tetragonal ClLaO [P4/nmm]
functional: r²SCAN, of the electrons alone, at long wavelengths
double refraction: 0.056
RI: 2.015

HfSSe [P3m1]
functional: HSE06
computed smallest direct gap: 2.46 eV

PtGeS [Pca21]
functional: Boltzmann equation in PBEsol
directionally averaged phonon thermal conductivity at 300 K calculated with PBEsol: 26.6 W/m·K

MgNi4Th [F-43m]
functional: r2SCAN
heat of formation: -0.35 eV per atom

CsMo2O8Y [P-3m1]
functional: r2SCAN
computed E_gap: 4.50 eV

HfP [Fm-3m]
functional: PBEsol
V/N: 17.4 Å^3/atom

Br2Co2KSe2 [Immm]
functional: r²SCAN+rVV10, from the Fermi surface
mean free-carrier plasma frequency ωpl: 2.36 eV

BaCdP2O7 [P-1]
functional: r²SCAN+rVV10
mass density: 4.79 g/cm3
energy above the convex hull of competing phases: -23 meV/atom
cohesive energy (E_coh): 5.42 eV per atom